Computed values

Q: What does GGA-PBEsol give for trigonal Zn6SSe2Te3 in P3m1?
A: The hole effective mass m_h* harmonically averaged over directions is 0.241 m0, the arithmetic mean of the Voigt and Reuss shear moduli is 25.62 GPa, the polycrystalline Young's modulus (Hill) is 66.89 GPa, the C11 is 92.49 GPa and the C12 is 41.86 GPa.

Task: estimate the PET-OMAD-S+D3(BJ) (machine-learned potential) result for hexagonal Al3PAs2 in P63mc.
Answer: volume 21.4 Å^3/atom